Q: What does r2SCAN meta-GGA give for Ta substituting for Nb in YNbN2 in P63/mmc (1 in 8) (remark: doubtful: the average over energy may be far from the value at the Fermi level itself, and can even change the other way)?
A: The density of electronic states g(E) within roughly 0.4 eV on either side of the Fermi level is 0.023 states/eV per atom.

Q: What does r2SCAN meta-GGA give for orthorhombic Mn12Al23Tl in Amm2 (remark: not the ground state)?
A: The density of electronic states g(E) within roughly 0.4 eV on either side of the Fermi level is 0.453 states/eV per atom, the spin polarisation near the Fermi level is -28.33 % and the maximum spin magnetic moment on a single atom is 2.892 μB.

Task: estimate the r2SCAN meta-GGA result for hexagonal SrMg6Au4 in P-6m2.
Answer: density of electronic states g(E) within roughly 0.4 eV on either side of the Fermi level 0.416 states/eV per atom

Q: What does optB88-vdW give for the Bi_S defect in 2H-NbS2 (1 out of 16) (remark: doubtful: the cells may differ in a second way, such as a distortion that only some of them made, so their differences needn't come from the stated change)?
A: The density of electronic states g(E) within roughly 0.4 eV on either side of the Fermi level is 0.661 states/eV per atom.